Computed values

With r²SCAN+D3(BJ), we obtain for titanium molybdenum sulfide (TiMoS4) (P-6m2) ((0001) in-plane biaxial strain of -1%) a length of lattice vector a of 3.211 angstrom, a unit cell dimension c of 12.18 angstrom, a volumetric mass density of 4.153 g/cm^3, a mean nearest-neighbour distance of 2.404 angstrom, a minimum first-shell distance around Mo of 2.409 angstrom and a longest Mo bond length in the first coordination shell of 2.409 angstrom.
Calculations on intermetallic Y4Zn3In (R-3m) with r²SCAN yield a length of lattice vector a of 5.113 angstrom, a unit cell dimension c of 25.11 angstrom, a volumetric mass density of 5.842 g/cm^3, a mean nearest-neighbour distance of 3.047 angstrom, a minimum first-shell distance around Zn of 3.027 angstrom and a longest Zn bond length in the first coordination shell of 3.619 angstrom.
With PBEsol, we obtain for intermetallic Ti2NbCu6Al3 (P4/mmm) ((001) in-plane biaxial strain of -0.5%) a length of lattice vector a of 2.827 angstrom, a unit cell dimension c of 20.11 angstrom, a volumetric mass density of 6.727 g/cm^3, a mean nearest-neighbour distance of 2.566 angstrom, a minimum first-shell distance around Ti of 2.672 angstrom and a longest Ti bond length in the first coordination shell of 2.827 angstrom.
Calculations on potassium titanium lead oxide (KTi2PbO6) (C2/c) with r²SCAN yield a length of lattice vector a of 10.70 angstrom, a lattice parameter b of 10.11 angstrom, a unit cell dimension c of 6.118 angstrom, a volumetric mass density of 4.590 g/cm^3, a mean nearest-neighbour distance of 1.953 angstrom and an interaxial angle β in the conventional cell of 106.7 deg.